{"formula": "Si(100)-(2×1), with one H on each dimer atom", "case": "etch step (*Ge)2(*SiH)SiH + HCl(g) → (*Ge)(*SiH)SiHCl + *GeH (HCl breaking the Si-Ge back bond; Ge in place of two of the site's Si neighbours), 1.18 nm² cell", "xc": "r2SCAN+rVV10", "remark": "not checked against measurements", "adsorption energy before reaction (negative if bound) [eV]": -0.17, "E(product) − E(separated reactants) [eV]": -0.12}